Simulation summary

Compound  Space group  Case  Method  Remark  Result
DyRu₂Si₂  I4/mmm  dilute Zr dopant  DFT (r2SCAN)  it replaces Dy  enthalpy of solution at saturation 0.18 eV; misfit volume ΔV -5.0 Å³ per solute atom
AgCd$_2$InSe$_4$  I-42m, No. 121  -  r²SCAN+rVV10  -  formation energy relative to the convex hull 1 meV atom⁻¹; cohesive energy 3.02 eV atom⁻¹; ρ 5.66 g/cm3
BeTe$_2$Zn  Pmn2$_1$, No. 31  Be antisite on the Zn site (Be$_{\mathrm{Zn}}$), at the chemical potential limit most favorable to the defect  r²SCAN+rVV10 with HSE06 band edges  -  formation energy E$_f$ of the defect with charge 0 for a Fermi level at the top of the valence band 0.03 eV
(100)-oriented O$_{25}$Ta$_9$V surface  I-4, No. 82  terminated by half a layer of O over TaO$_2$, from the bulk band edges  DFT (r2SCAN)  -  valence band maximum below the vacuum level 7.7 eV
(10-1)-oriented iron(III) sulfate fluoride surface  C2/c, No. 15  terminated by O over FeSO$_2$F  r²SCAN+U  -  local magnetic moment of the topmost Fe atoms 3.94 Bohr magnetons
Ni$_2$PTe$_2$  P6$_3$/mmc, No. 194  -  r²SCAN+rVV10  -  D(E$_F$) with spin-orbit interaction 0.51 per eV per atom
(100)-oriented A15 IrNb$_3$ surface  -  terminated by half a layer of Nb over Nb$_2$Ir  DFT (r2SCAN)  -  vacuum work function 4.1 eV
(011)-oriented Rb$_2$S$_4$Zn$_3$ surface  Ibam, No. 72  terminated by ZnS over Rb, from the bulk band edges  DFT (r2SCAN)  -  valence band maximum below the vacuum level 5.5 eV
(001)-oriented Mg$_2$S$_4$SeZn$_3$ surface  I-4m2, No. 119  terminated by half a layer of Zn over S, Zn, S and Mg  DFT (r2SCAN)  -  surface energy 0.7 J m⁻²
FeAs4  C2221  Sn on As's site, site 8c at 0.18 0.19 0.62, in the growth that favours it most  r²SCAN with HSE06 band edges  -  formation energy (E$_F$ = E$_g$/2) 1.01 eV
monoclinic lanthanum dititanate  -  O self-interstitial (O$_{\mathrm{i}}$), at the chemical potential limit most favorable to the defect  r²SCAN with HSE06 band edges  -  formation energy (E$_F$ = E$_g$/2) 1.87 eV
(110)-oriented A-site-ordered perovskite Cr$_4$LaMn$_3$O$_{12}$ surface  -  terminated by 2 O over O and, on the other side, terminated by 2 O over Mn$_2$Cr$_2$O$_2$  r²SCAN+U  -  mean surface excess energy per unit area 1.72 J m⁻²; occupied surface-state level above the bulk VBM 0.49 eV; energy separation of unfilled surface states below the conduction-band bottom 0.75 eV; tensile surface stress averaged over both faces and all in-plane directions 1.6 N/m